Calculated properties

[r2SCAN] bare m-HfO₂(1̄11) surface, one impact of a neutral 25 eV Kr atom, normal incidence, impact line 0.80 Å from an O atom 1.2 Å below the top and 1.59 Å from a Hf atom 1.2 Å below the top, slab at 0 K, at peak force on the projectile (remark: not checked against measurements; one trajectory, not a mean): potential energy with respect to the substrate at rest and the projectile at infinite separation = 12.32 eV
[r2SCAN+rVV10 on r2SCAN geometries] a-SiO₂ bearing 4.1 Si–CH₃ groups per nm², one impact of a neutral 35 eV Ar atom, impinging along the normal, 0.1 Å off the middle of the widest gap between top atoms, lateral distances 1.83 Å to O sitting 1.7 Å below the top and 1.53 Å to O sitting 2.5 Å below the top, 0 K slab, when the force on the projectile peaks (remark: not checked against measurements; one trajectory, not a mean; a learned potential made the glass): potential energy with respect to the substrate at rest and the projectile at infinite separation = 15.31 eV